When Au4Cu in I4/mmm is calculated with DFT (PBEsol), the Θ_D (elastic) is 169.2 K.
When a neutral tellurium vacancy (site 4 of 4) in InSb₄Te₇ in #164 (36-atom cell, from the pure elements) is calculated with PET-MAD-S 1.6 (machine-learned potential) (remark: doubtful: it includes the strain energy of another functional's geometry), the formation enthalpy is 1.59 eV.
We ran DFT (PBEsol) on NbMoCo5Pt in P1 and found that its formation energy per atom is -0.21 eV per atom.
We ran PET-OMAD-S (machine-learned potential) on Ag₃AlBa₃Cd₂Ge₆ in #22 and found that its volume per atom is 22.6 Å³ per atom.
When a sheet of Cd₂H₂O₃ is calculated with r²SCAN+D4, the conduction band minimum below the vacuum level is 2.41 eV.
When scandium-site manganese in Al₂ScSi₂ in #164 (16.7% Mn) is calculated with DFT (PBEsol), the a is 4.100 Å, the cell length c is 6.151 Å, the mean distance between the dopant and its 6 nearest neighbours is 2.686 Å and the lattice volume change on a per-atom basis is -1.121 %.
When potassium-site barium in K₂Na₂O₄Th in #12 (1 in 6) is calculated with r2SCAN meta-GGA, the a is 12.71 Å, the unit-cell parameter b is 3.708 Å, the cell length c is 8.917 Å, the mean distance between the dopant and its 5 nearest neighbours is 2.715 Å and the lattice volume change on a per-atom basis is 1.765 %.
We ran DFT (PBEsol) on the (001) surface of INbSe in #216 (10.7 Å film) and found that its E_vac − E_VBM is 4.65 eV.
When the (101̄0) surface of GaNTi₂ MAX phase (12.9 Å film) is calculated with HSE06 hybrid DFT (remark: doubtful: it includes the strain energy of another functional's geometry), the surface energy γ is 2.80 J/m².
When zirconium-site hafnium (site 5 of 7) in C₄N₄TaZr₇ in #6 (14.3% Hf) is calculated with r2SCAN meta-GGA, the a is 7.785 Å, the unit-cell parameter b is 3.208 Å, the cell length c is 7.853 Å, the mean distance between the dopant and its 6 nearest neighbours is 2.281 Å and the lattice volume change on a per-atom basis is -0.471 %.
We ran HSE06 hybrid DFT on Pb substituting for Ag (5-fold site) in Ag2HPO4 in P3112 (1 in 6) and found that its calculated largest spacing between adjacent energy levels near the Fermi level is 2.234 eV and its calculated occupied-unoccupied gap is 0.000 eV.
When Al₃As₃GaP in #156 is calculated with HSE06 hybrid DFT, the calculated largest spacing between adjacent energy levels near the Fermi level is 2.067 eV and the calculated occupied-unoccupied gap is 2.067 eV.
We ran r²SCAN+SOC on a neutral palladium vacancy (next to 4 Ga, 2 Mg and 6 Pd) in Ga₂MgPd₅ in #139 (32-atom cell, from the pure elements) and found that its formation enthalpy is 1.49 eV.
We ran rev-vdW-DF2 on a sheet of MoNbSe₂Te₂ in #8 (2 layers) and found that its N(E) within ~0.2 eV of E_F is 0.787 states/eV per atom.
We ran DFT (PBEsol) on the (100) surface of SrAc2S2H4 in I4/mmm (6.2 Å film) and found that its conduction band minimum below the vacuum level is 2.88 eV.
We ran HISS on the (001) surface of AlNi₄ in #87 (3.5 Å film) and found that its calculated bandgap energy is 0.00 eV.